Computed values

- non-crystalline InGaZnO4 carrying 6.9 OH per nm² of surface, N atom (bonded to 2 C and In, and to Ga of the surface; one of 2 alike) of intact adsorbed In(NMe2)3, at a coverage of 0.86/nm²: PBEsol ΔSCF on r2SCAN+rVV10 geometries (remark: not checked against measurements; one small patch, and a learned potential made the glass; the surface is metastable, as it has a lower form) core-level N 1s binding-energy shift (relative to N bonded to 2 C and In in gaseous In(NMe2)3) 0.58 eV
- bare, unpassivated (10-10) AlN, N atom (in C8H24N4Ta; bonded to 2 C and Ta; one of 2 alike) of reacted Ta(NMe2)5 (split into C8H24N4Ta (on Al and N) and C2H6N (on Al)), at a coverage of 0.59/nm²: HSE06 ΔSCF on r2SCAN+rVV10 geometries (remark: not checked against measurements; other products may be lower) core-level N 1s binding-energy shift (relative to N bonded to 2 C and Ta in gaseous Ta(NMe2)5, a mean over 5 such atoms) 1.54 eV
- bixbyite Sc2O3, Mg-N pair (Mg(Sc)–N(O)), charge 0, on the Sc site with 6 O at 2.08 to 2.16 Å, atom: N with 1 O at 1.56 Å and 3 Sc at 2.04 to 2.24 Å, part of the defect: PBEsol ΔSCF on r2SCAN geometries (remark: such values missed their lab check) core-level N 1s binding-energy shift (relative to N on O's site at charge -1) 2.67 eV
- (101) face of alpha-cristobalite (SiO2) bearing 4.9 fluorine atoms per square nanometer, N atom (bonded to 2 C and Zr, and to Si of the surface) of intact adsorbed Zr(NMe2)4, at a coverage of 0.61/nm²: HSE06 ΔSCF on r2SCAN+rVV10 geometries (remark: not checked against measurements; at best metastable, as a reacted form is lower) core-level N 1s binding-energy shift (relative to N bonded to 2 C and Zr in gaseous Zr(NMe2)4) 2.50 eV